Computed values

non-crystalline In-Ga oxide of metal composition In:Ga = 3:1, In atom (neighbours O at 2.06, 2.10, 2.18 and 2.29 Å; H at 1.74 Å; nearest metal In at 3.20 Å; 1.74 Å from the defect) at an O vacancy holding one H (charge -1; as H on metal; the missing O was bonded to 4 In; nearest metals In at 1.7 Å, In at 2.3 Å, In at 2.4 Å, In at 2.7 Å and In at 3.2 Å) by LAK on r²SCAN geometries (remark: such values missed their lab check, which had only other elements; a learned potential made the glass; it may ionize in a larger cell; metals trap two of the electrons, and in HSE06 such forms are almost never as stable as charge +1; the sign means little, as η is near 1) => ¹¹⁵In quadrupolar coupling constant C_Q -413 MHz, asymmetry parameter of the nuclear quadrupole interaction 0.89
amorphous In-Ga oxide (In:Ga = 1:1), In atom (bonded to 5 O at 2.05 to 2.21 Å), defect-free, quenched sample 5 by LAK on r²SCAN geometries (remark: such values missed their lab check, which had only other elements; a learned potential made the glass) => ¹¹⁵In quadrupolar coupling constant C_Q 277 MHz
amorphous InGaZnO4 quenched at 270 K/ps, In atom (bonded to 5 O; 3.77 Å from the defect) at an O vacancy with one H 2.3 Å away (charge -1; as H on metal; the missing O was bonded to 2 In and 2 Zn; the metals nearest to the vacant site are Zn at 1.6 Å, In at 1.8 Å, Zn at 1.9 Å, In at 2.3 Å and Ga at 3.4 Å) by r²SCAN (remark: such values missed their lab check, which had only other elements; a learned potential made the glass; it may ionize in a larger cell; metals trap two of the electrons, and in HSE06 such forms are almost never as stable as charge +1; the sign means little, as η is near 1) => ¹¹⁵In quadrupolar coupling constant C_Q -264 MHz, asymmetry parameter of the nuclear quadrupole interaction 0.98
amorphous In-Ga-Zn oxide (In:Ga:Zn = 1:3:6), In atom (bonded to 6 O at 2.09 to 2.53 Å), defect-free, quenched sample 5 by LAK on r²SCAN geometries (remark: such values missed their lab check, which had only other elements; a learned potential made the glass) => ¹¹⁵In quadrupolar coupling constant C_Q 271 MHz
non-crystalline In-Zn oxide of metal composition In:Zn = 5:1, In atom (bonded to 4 O; 3.32 Å from the defect) at interstitial H (charge +1; as a hydroxyl; nearest metals In at 2.6 Å, In at 2.8 Å, In at 2.9 Å, In at 2.9 Å and In at 3.1 Å) by LAK on r²SCAN geometries (remark: such values missed their lab check, which had only other elements; a learned potential made the glass) => ¹¹⁵In quadrupolar coupling constant C_Q 183 MHz
amorphous mixed oxide of indium, gallium and zinc in the atomic proportions 1:2:1, In atom (bonded to 6 O at 2.09 to 2.27 Å), pristine, quenched model 8 by r²SCAN with semicore states (remark: such values missed their lab check, which had only other elements; a learned potential made the glass) => ¹¹⁵In quadrupolar coupling constant C_Q 160 MHz
amorphous mixed oxide of indium, gallium and zinc in the atomic proportions 3:2:1, In atom (with a share of the trapped electrons; neighbours O at 2.10, 2.20 and 2.21 Å; nearest metal Ga at 2.74 Å; 2.1 Å from the defect) at an O vacancy holding one H (charge -1; as H on metal; the missing O was bonded to 2 In and 2 Ga; nearest metals Ga at 1.6 Å, In at 2.1 Å, Ga at 2.2 Å, In at 2.8 Å and Zn at 3.4 Å) by HSE06 on r²SCAN geometries (remark: such values missed their lab check, which had only other elements; a learned potential made the glass; it may ionize in a larger cell; metals trap two of the electrons, and in HSE06 such forms are almost never as stable as charge +1) => ¹¹⁵In quadrupolar coupling constant C_Q -303 MHz, asymmetry parameter of the nuclear quadrupole interaction 0.09
amorphous mixed oxide of indium, gallium and zinc in the atomic proportions 2:3:1, In atom (neighbours O at 2.07, 2.19, 2.24, 2.29, 2.48 and 2.63 Å; H at 1.91 Å; nearest metal Ga at 3.20 Å; 1.91 Å from the defect) at an O vacancy holding one H (charge +1; as H on metal; the missing O was bonded to 3 In and 1 Ga; nearest metals In at 2.3 Å, In at 2.4 Å, Ga at 2.4 Å, In at 2.5 Å and Ga at 2.8 Å) by HSE06 on r²SCAN geometries (remark: such values missed their lab check, which had only other elements; a learned potential made the glass; the sign means little, as η is near 1) => ¹¹⁵In quadrupolar coupling constant C_Q -220 MHz, asymmetry parameter of the nuclear quadrupole interaction 0.91
amorphous mixed oxide of indium, gallium and zinc in the atomic proportions 2:1:3, In atom (bonded to 5 O; to 6 O without the defect; 3.34 Å from the defect) at an O vacancy (charge +2; the missing O was bonded to 3 In and 1 Ga; nearest metals In at 2.2 Å, In at 2.3 Å, In at 2.5 Å, Ga at 2.6 Å and Ga at 3.1 Å) by r²SCAN (remark: such values missed their lab check, which had only other elements; a learned potential made the glass; the sign means little, as η is near 1) => ¹¹⁵In quadrupolar coupling constant C_Q -197 MHz, asymmetry parameter of the nuclear quadrupole interaction 0.96
non-crystalline In-Zn oxide of metal composition In:Zn = 1:1, In atom (bonded to 6 O at 2.14 to 2.26 Å), pristine, quenched model 5 by r²SCAN with semicore states (remark: such values missed their lab check, which had only other elements; a learned potential made the glass) => ¹¹⁵In quadrupolar coupling constant C_Q -86 MHz
amorphous mixed oxide of indium, gallium and zinc in the atomic proportions 3:1:1, In atom (bonded to 5 O and 1 H; to 6 O without the defect; 1.91 Å from the defect) at an O vacancy with one H 3.6 Å away (charge -1; as H on metal; the missing O was bonded to 2 In and 1 Zn; the metals nearest to the vacant site are In at 1.6 Å, In at 2.1 Å, In at 2.2 Å, Zn at 2.6 Å and Zn at 3.1 Å) by LAK on r²SCAN geometries (remark: such values missed their lab check, which had only other elements; a learned potential made the glass; it may ionize in a larger cell; metals trap two of the electrons, and in HSE06 such forms are almost never as stable as charge +1) => ¹¹⁵In quadrupolar coupling constant C_Q 285 MHz
non-crystalline In-Zn oxide of metal composition In:Zn = 2:1, In atom (bonded to 5 O; 2.82 Å from the defect) at interstitial H (charge -1; as a hydroxyl; nearest metals Zn at 2.4 Å, Zn at 2.5 Å, In at 2.7 Å, In at 2.8 Å and In at 3.0 Å) by LAK on r²SCAN geometries (remark: such values missed their lab check, which had only other elements; a learned potential made the glass; metals trap two of the electrons, and in HSE06 such forms are almost never as stable as charge +1; includes a lasting rearrangement of the glass; the sign means little, as η is near 1) => ¹¹⁵In quadrupolar coupling constant C_Q 175 MHz